Simulation summary

Q: What does HSE06 give for a Si vacancy defect next to a substitutional P impurity at the Ge site (VSi–PGe) in zinc-blende Si₀.₅Ge₀.₅ (an ordered alloy, charge -1, spin 1, about C3v symmetry, nucleus: Si with 4 Ge at 2.40 to 2.41 Å, 6.23 Å from the atom with the most spin, mean of 6 alike) (remark: the ground state is unsure; the isotropic part lacks core polarization)?
A: The isotropic ²⁹Si hyperfine coupling a is -5.18 MHz and the axial ²⁹Si hyperfine coupling b (A∥ = a + 2b) is -1.13 MHz.

Q: What does r²SCAN+rVV10 give for an O atom (in a molecule with no bond to the surface; bonded to H and O; accepting an H bond from O) of intact adsorbed H2O2 on α-cristobalite SiO2(101) with 4.9 single silanols per nm² (coverage 0.61 per nm²)?
A: The bond length O-H is 0.97 Å, the bond length O-O is 1.45 Å, the hydrogen-bond length from H to its acceptor (accepted from O) is 1.79 Å and the height above the adsorbate-free surface's top heavy atom is 1.4 Å.

Q: What does r²SCAN give for a self-supporting film (orientation (0001), thickness 1.07 nm) of ruthenium (P6₃/mmc) (5 layers of atoms, upper face decorated with ordered oxygen adatoms (7.9 nm⁻²), J ∥ [112̄0], T = 300 K) (remark: not checked against measurements)?
A: The ballistic conductance per width is 16.9 G₀/nm, the ballistic conductance per cross-sectional area is 1.23 ×10¹⁵ S/m², the ratio to the bulk's ballistic conductance per area is 0.843, the ratio to the bulk's conductivity (at the same constant relaxation time) is 0.580 and the ratio to the clean film's ballistic conductance (along the same crystal direction) is 0.696.

Task: estimate the ωB97M-V/SMD//B3LYP-D4 result for ethylenediamine-assisted hydrolysis of the Si–O bond in Si(OH)₂F-OSiH₃ (SiO₂ cluster model) in aqueous solution (extra explicit waters: 3, etchant: 1 M, mechanism: associative, path: alternative to the lowest found) (remark: this method missed its lab check).
Answer: Gibbs energy barrier at 25 °C (largest rise from the reactants or any minimum reached first) 49.7 kJ/mol

Q: What does HSE06 on r²SCAN+rVV10 geometries give for aluminum replacing hafnium paired with a vacancy of oxygen at the 180-degree domain wall on (100) in polar orthorhombic (Pca21) Hf₀.₅Zr₀.₅O₂ (with the tetragonal pattern reversed and the polar layers in register, cations ordered in planes that alternate along c, charge +1, defect at (0, 0, 0) and (0.25, -0.25, 0.25) of the non-polar parent's cell, 3-fold O site, one defect per 51 Å² of wall, wall moving with oxygen crossing the cation plane) (remark: not checked against measurements)?
A: The barrier for the same area of wall without the defect is 0.106 eV.

Task: estimate the DD-PBE0 on HSE06 geometries result for interstitial Y in diamond cubic Si (Fd-3m) (charge +1, spin 1, about C3v symmetry, nucleus: Si with 4 Si at 2.31 to 2.35 Å, 4.87 Å from the atom with the most spin, mean of 3 alike) (remark: the ground state is unsure; the isotropic part lacks core polarization).
Answer: isotropic ²⁹Si hyperfine coupling a -8.09 MHz and axial ²⁹Si hyperfine coupling b (A∥ = a + 2b) 0.10 MHz

Task: estimate the binary-encounter-Bethe (BEB) theory on Hartree-Fock orbitals with an ωB97M-V threshold result for gaseous CF2I2 (name: difluorodiiodomethane) (remark: not checked against measurements).
Answer: total electron-impact ionization cross section at 10 eV 0.0623 Å², total electron-impact ionization cross section at 12 eV 0.910 Å², total electron-impact ionization cross section at 15 eV 2.96 Å², total electron-impact ionization cross section at 20 eV 5.73 Å², total electron-impact ionization cross section at 30 eV 9.39 Å² and total electron-impact ionization cross section at 50 eV 12.2 Å²

Task: estimate the harmonic transition-state theory on RPBE//rev-vdW-DF2 result for the reaction Hf(N(CH3)2)2(NH2)* → Hf(HN(CH3)2)(N(CH3)2)(NH)* on Hf/N-terminated HfN(100) (remark: the program warned about an electronic state).
Answer: log10 of the forward rate constant in s⁻¹ (200 °C) 9.2, log10 of the forward rate constant in s⁻¹ (300 °C) 10.1, log10 of the forward rate constant in s⁻¹ (400 °C) 10.8 and log10 of the backward rate constant in s⁻¹ (300 °C) 8.4

Task: estimate the scalar-relativistic MP2 result for an isolated neutral V–Rb atom pair (lowest state found, E(AB) − E(A) − E(B)) (remark: not checked against measurements).
Answer: interaction energy (0.8 Å apart) 313.5 eV, interaction energy (0.9 Å apart) 195.6 eV, interaction energy (1 Å apart) 125.8 eV, interaction energy (1.1 Å apart) 82.54 eV, interaction energy (1.2 Å apart) 54.09 eV and interaction energy (1.3 Å apart) 35.77 eV

Q: What does r²SCAN+rVV10//rev-vdW-DF2 give for SiI₃ on the Si-terminated (021) facet of TiSi₂ in the C49 structure (axis convention a < c < b) (remark: the same calculation in rev-vdW-DF2 missed its lab check; the surface itself rearranges; an adsorbate has partly split; some starts fell apart, so it may be short-lived)?
A: The formation energy (against HI(g), SiH4(g) and H2(g)) is -3.30 eV.

Q: What does HSE06 on r²SCAN geometries give for an O atom (bonded to 1 Ga and 3 Zn; 2.94 Å from the defect) at an O vacancy (charge 0; the missing O was bonded to 3 In and 1 Zn; nearest metals Zn at 1.6 Å, In at 2.0 Å, In at 2.3 Å, In at 2.5 Å and Zn at 3.0 Å) in amorphous InGaZnO4 (remark: such values missed their lab check; a learned potential made the glass)?
A: The quadrupole coupling C_Q of ¹⁷O is 2.27 MHz.

Task: estimate the HSE06 (partly with r²SCAN force constants) + T-matrix and Boltzmann transport result for a substitutional Cu impurity at the In site (CuIn) in c-indium oxide (In position of site symmetry S₆, defect charge +2, defect density 1E20/cm³, electron-phonon scattering not included) (remark: the same calculation in r2SCAN missed its lab check on dopants that give free carriers).
Answer: mean phonon-defect scattering rate from the mass change alone (0.5 THz) 0.0029 ns⁻¹, mean phonon-defect scattering rate from the mass change alone (1 THz) 0.045 ns⁻¹, mean phonon-defect scattering rate from the mass change alone (1.5 THz) 0.23 ns⁻¹, mean phonon-defect scattering rate from the mass change alone (2 THz) 0.77 ns⁻¹, mean phonon-defect scattering rate from the mass change alone (3 THz) 8.1 ns⁻¹ and mean phonon-defect scattering rate from the mass change alone (4 THz) 20 ns⁻¹

Task: estimate the B3LYP-D4/C-PCM result for the second transition state of Zr-O bond rupture in the wet etching of ZrO₂ by aqueous HF₂⁻ (cluster model Zr(OH)₂F-OZr(OH)₃) (3 further explicit waters, etchant at 1 mol/L, a path on which the metal first binds the new group; at this point: Zr-F forms).
Answer: Zr-O distance (bond to the leaving group) 2.148 Å, magnitude of the imaginary frequency 97 cm-1, Zr-F distance (forming bond) 3.077 Å and angle between the forming bond and the bond to the leaving group 78 degrees

Q: What does ωB97M-V//ωB97X-D3(BJ) give for cleavage of free TaFCl₄⁺ into TaCl₄ and F with the charge retained on the F fragment (remark: not checked against measurements)?
A: The dissociation energy at 0 K is 12.21 eV.

Q: What does r²SCAN+rVV10 with PBEsol's Born charges and ε∞ give for a perovskite cell of 8 SrTiO₃ units with 4 of its titanium atoms replaced by tin (one quasi-random cell, stress-free, space group Cc, pseudocubic axes a ≤ b ≤ c, single domain at 0 K and fixed strain) (remark: this method missed its lab check; seems to include a switch that may be irreversible; the cell is polar, so this may be a frozen ferroelectric's response; omits the quantum motion that keeps real SrTiO3 non-polar)?
A: The permittivity between fields of ±1 MV/cm (along a) is 80.1, the polarization induced by 1 MV/cm (along a, in the stiffer sense) is 5.03 μC/cm², the energy density stored at 1 MV/cm (along a, in the stiffer sense) is 2.09 J/cm³, the polarization induced by 1 MV/cm (along a, in the softer sense) is 8.97 μC/cm² and the energy density stored at 1 MV/cm (along a, in the softer sense) is 2.39 J/cm³.

Task: estimate the RPBE-D3//r²SCAN+rVV10 result for EtNH2 adsorbed on amorphous HfO2 with 6.7 OH per nm² (molecular adsorption, coverage 0.84 nm⁻²) (remark: not checked against measurements; one small patch, and a learned potential made the glass).
Answer: adsorption energy (negative if bound) -1.22 eV